Q: What does transition-state theory on r²SCAN+rVV10 (no better than guessing on published processes) give for the initial uptake of (tert-butyl)phosphine with no inhibitor on bare Si(100), with buckled dimers (p(2×2)) versus methylated amorphous SiO2 (a model of SiOCH), with 2.8 Si-CH3 and 1.4 OH per nm² (precursor at 10 Pa) (remark: this method missed its lab check on sticking probabilities; first steps on ideal surfaces, not a film's selectivity; one patch of a glass that a learned potential made; the slab may have a lower form; this approach missed its lab check on selectivity; uptake on SiOCH may be too low; uptake on bare Si may be too low)?
A: The log10 of the ratio of the uptake rate on bare Si to that on SiOCH at 400 °C is 21.9.